Computed values

Compound  Symmetry  System  experimental value  Theory  Remark  Result
LiC2N3  Cmcm  -  -  HSE06+D3  -  lowest optical phonon frequency at Γ (imaginary shown as negative) 22.00 cm⁻¹
NbVF6  I4/mmm  (001) biaxial strain, ε∥ = +4.5%, ε⊥ = 0  -  DFT (PBEsol)  -  magnetization M 0.00 μB per atom
BaAu2SiSe4  I222  -  -  PET-MAD-S 1.6 (machine-learned potential)  -  GH 11.14 GPa; VRH Young's modulus 30.10 GPa; Hill-averaged Poisson ratio 0.351; polycrystalline P-wave velocity 2.709 km s⁻¹; shear sound speed (polycrystalline) 1.296 km s⁻¹; θD^el 143.9 K
LiYS2  R3m  -  -  hybrid DFT (HSE06)  -  calculated Eg^dir 3.736 eV
NaLiSn2Br6  R3  in the NaLiSn2Cl6 lattice  -  DFT (PBEsol)  without LO-TO splitting  ω_max(Γ) 301 cm⁻¹
SrAlGaB2O7  R3  (0001) biaxial strain, ε∥ = +3%, ε⊥ = 0  -  hybrid DFT (HSE06)  -  lowest optical phonon frequency at Γ (imaginary shown as negative) 62.26 cm⁻¹
Ga4AlN5  I-4m2  4 GPa  Al0.2Ga0.8N (alloy, P63mc): optical gap 3.88 eV (film, n-type, on sapphire, from transmission cut-off near 320 nm, nominal composition, optical transmission)  PBEsol+D3(BJ)  -  calculated Eg^dir 2.305 eV
Mg5SSe3Te  R3m  -  -  DFT (PBEsol)  without LO-TO splitting  ω_max(Γ) 372 cm⁻¹
BeZnPbTe3  Cc  -  -  SCAN+rVV10  doubtful: it includes the strain energy of another functional's geometry  formation energy from the elements -0.29 eV atom⁻¹
ZrMo2B2  I4/mmm  -  -  hybrid DFT (HSE06)  doubtful: it includes the strain energy of another functional's geometry  formation energy from the elements -0.48 eV atom⁻¹
HfTi2SiC4  P3m1  -  -  DFT (LDA)  -  θD^el 454.3 K
Al4PAs2Sb  P-42m  uniaxial [110] strain of -1.2%  -  DFT (PBEsol)  without LO-TO splitting  ω_max(Γ) 390 cm⁻¹
Ga2Al3PSb4  R3m  +3% shear, axes [0001] and [11-20]  -  DFT (r2SCAN)  -  strain energy 2.438 meV per atom; shearing stress 0.954 GPa
Sr2Fe2OSe2F2  I4/mmm  8 GPa  -  hybrid DFT (HSE06)  -  maximum spin magnetic moment on a single atom 3.471 μ_B
ScGaZnO4  R3m  (0001) in-plane biaxial strain of +1.5%  -  hybrid DFT (HSE06)  -  calculated Eg^dir 4.246 eV
CdHgSTe  Pmm2  (001) in-plane biaxial strain of +1.6%  -  PET-MAD-S 1.6 (machine-learned potential)  -  strain energy 1.794 meV per atom; mean in-plane stress (negative in compression) 0.563 GPa
LiNbO3-type ZnTiO3  R3c  -  ZnTiO3 (ilmenite, R-3): static permittivity 19 (ceramic, microwave, 10 GHz)  DFT (r2SCAN)  -  low-frequency dielectric constant 33.5
FrCsIn2S4  C2  -  -  r²SCAN+D3(BJ)  -  V/N 34.4 Å³ per atom
CoBr3  C2/m  -  -  hybrid DFT (HSE06)  -  calculated band gap 2.48 eV
Sn2S3Se  P-1  -  -  r²SCAN+D3(BJ)  -  formation energy from the elements -0.55 eV atom⁻¹
BiSbSe3  Pmn2_1  -  -  PET-OMat-S+D3(BJ) (machine-learned potential)  -  V/N 26.9 Å³ per atom
KCaI2Br  P1  (001) in-plane biaxial strain of +1%  -  DFT (PBEsol)  -  lowest optical phonon frequency at Γ (imaginary shown as negative) 29.96 cm⁻¹; average electronic part of the relative permittivity 3.135; isotropically averaged refractive index n(λ → ∞) 1.771
ZrAu  Cmcm  -  -  hybrid DFT (HSE06)  -  calculated band gap 0.00 eV
InGaTe3  Cmc2_1  -  -  PET-OMat-S+D3(BJ) (machine-learned potential)  -  highest zone-center phonon frequency of the computed cell 218.9 cm⁻¹